Simulation summary

PBEsol gives the band of the symmetric C-H stretch of CH3 bonded to N (2 modes per cell) at the reacting site before the step O-H* + O-SiMe2(NMe2)* → (O)2SiMe2* + HNMe2 (earlier: SiMe2(NMe2)2 binds at O-H and loses NMe2 as HNMe2) on a-SiO$_2$ (4.1 OH/nm²) (1.5 nm² surface cell) (remark: one small patch, and a learned potential made the glass) an average length of the stretching bonds of 1.108 angstrom.
rev-vdW-DF2//r2SCAN+rVV10 gives the removal of one surface atom as SiI4(g) on H-passivated Si(111) (one H per top Si atom) in which 7.8 H/nm² have been swapped for I (1.15 nm² supercell) (remark: not checked against measurements; an upper bound) a removal energy at the easiest site found, with any ligands taken from the surface of 5.22 eV.
RPBE//rev-vdW-DF2 gives the reaction AlH3(N(CH3)3)* → AlH3* + N(CH3)3* on Al/Ni-terminated NiAl(110) precovered with 22.4 Ni per nm² (0.94 nm² cell) (remark: the barrier may be far too high, as the path may not begin at the reactant's lowest pose; only an estimate, as no saddle converged; the clean surface's value is doubtful) a change in transition-state energy from the clean surface, with both energies relative to the gas of -0.70 eV.
LAK + Boltzmann transport with a constant relaxation time predicts that cubic Laves phase Cr$_2$Ti (r2SCAN-relaxed structure) (remark: the same calculation in r2SCAN missed its lab check on Hall coefficients for a constant mean free path; the mean Hall coefficient's sign depends on the scattering that is assumed) has an ordinary R$_H$ at 295 K (low-field limit, negative if electron-like) of 0.556 ×10⁻¹⁰ m³/C.
PBE0-D3(BJ) gives the gas-phase reaction VCl3I → VCl3 + I a ΔH$_{diss}$(298 K) of the bond of 159.5 kJ mol⁻¹ and an entropy change of the reaction at 298 K and 1 bar of 132 J/(mol K).
rev-vdW-DF2 predicts that O on Se's site in free-standing monolayer 1T-ZrSe2 has a thermodynamically stable charge state with the Fermi level at mid-gap of 0.00 e.
PBEsol on r2SCAN+rVV10 geometries predicts that a free-standing (011) film of 8 cation layers cut from polar orthorhombic (Pca21) ZrO2 (polar axis c, at -3% biaxial strain, with 1 × (OH⁻ added on the positive face and H⁺ added on the negative face) per 36 Å² cell) (remark: not checked against measurements) has an energy of the corresponding bulk at the same strain with respect to unstrained monoclinic (P21/c) bulk of 108.6 meV per cation.
r²SCAN predicts that Br-doped SnO$_2$ (P42/mnm, 2.08% of O sites substituted, 1.1×10²¹ cm⁻³) (periodic array of neutral dopants, at the undoped r2SCAN lattice, site symmetry m) (remark: not checked against measurements; another form is close in energy, and other methods may prefer it) has a c-axis strain ε$_c$ for an unconstrained cell of 0.667 %, an eigenstrain perpendicular to the c axis of 0.985 %, a solute lattice expansion coefficient (linear strain per solute number density) of 7.64 Å³ and a theoretical bandgap shift caused solely by the dopants' lattice strain of -0.297 eV.
r2SCAN + transition-state theory with a kT/h prefactor gives V_N near the SiO$_2$/GaN interface on the polar faces of GaN (5.9 Å into the GaN from interface 2, the N face, (000-1), of GaN against SiO2, total charge +2, reaction: H in the N vacancy → the vacancy + H on a nearby anion) (remark: one path at one site in one model; not checked against measurements) an order of magnitude, log10(k/s⁻¹), of the forward rate with zero-point vibrational energy correction at 125 °C of -15.0, an order of magnitude, log10(k/s⁻¹), of the forward rate with zero-point vibrational energy correction at 400 °C of -3.4, a zero-point-corrected log10 of the reverse reaction rate in s⁻¹ at 125 °C of -1.5 and a zero-point-corrected log10 of the reverse reaction rate in s⁻¹ at 400 °C of 4.6.
ωB97M-V//ωB97X-D3(BJ) predicts that the gas-phase dissociative ionization e⁻ + SiH2(OtBu) → SiH2⁺ + OtBu + 2 e⁻ (remark: not checked against measurements) has a 0 K thermochemical threshold energy of 12.68 eV.
PBEsol on r2SCAN geometries predicts that an excess Li atom in non-crystalline Si$_2$N$_2$O (cell average, taking the minimum-energy configuration from each cell) (remark: not checked against measurements; a learned potential made the glass; an electronic state is unsure; the guest binds to a flaw of the glass in some cells; charge or spin leaves the guest in some cells) has a donor level (+/0) above E$_v$ of 2.14 eV.
RPBE//rev-vdW-DF2 gives the reaction RuCl2(CO)3* + H* → RuCl(CO)3* + HCl* on Ru/Si-terminated CsCl-type RuSi(110) an E$_{TS}$ − E$_{IS}$, with the reactants adsorbed separately as the initial state of 0.90 eV.